{"compound": "4H-SiC", "space_group": "P63mc", "system": "(10-10) surface, 8.0 Å film, hydrogen-capped", "method": "HSE06@PBE", "electron affinity [eV]": 1.9}